Q: What does HSEsol give for rhombohedral In4SnS8 in R3m?
A: The atomic volume is 23.0 A^3/atom.

Task: estimate the r²SCAN result for hexagonal ScFe3Si2 in P6/mmm.
Answer: atomic volume 13.4 A^3/atom